First-principles data

compound  space group  functional  electron effective mass [electron masses]
Cs2RbVBr6  Fm-3m, No. 225  r²SCAN+U+rVV10  15.00
ordered Cd0.25Zn0.75Te  P-43m, No. 215  r²SCAN+rVV10  0.12
K4As2O7  C2/c, No. 15  r2SCAN  0.53
SiS2  P21/c, No. 14  r²SCAN+rVV10  0.59